Simulation summary

compound; symmetry; case; method; near-Fermi-level density of states (DOS, window half-width ≈ 0.4 eV) [states/eV per atom]
Mg2La3Al7; R-3m; neutral Mg vacancy, 48-atom cell; HSE12s+SOC; 0.329